Simulation summary

monoclinic ZrO2 (P2_1/c, no. 14), vacancy–Mg complex (Vac_O–Mg_Zr), charge -1, spin 1/2, on the O site with 3 Zr at a mean 2.09 Å, about C1 symmetry, nucleus: Zr with 7 O at 2.06 to 2.27 Å, 3.4 Å from the atom with the most spin
functional: DD-PBE0 on HSE06 geometries
remark: not checked against measurements
quadrupolar coupling constant of ⁹¹Zr: -25.6 MHz

ordered Hf0.5Zr0.5O2 (Pc, no. 7), Sc–F complex (Sc_Hf–F_O), polar orthorhombic phase, Hf and Zr in alternate (001) planes, charge -1, spin 1/2, on the O site with 2 Hf and 1 Zr at a mean 2.11 Å, about C1 symmetry, nucleus: Zr with 7 O at 2.06 to 2.26 Å, 3.52 Å from the atom with the most spin
functional: hybrid DFT (HSE06)
remark: not checked against measurements
quadrupolar coupling constant of ⁹¹Zr: -21.4 MHz
EFG asymmetry parameter η: 0.63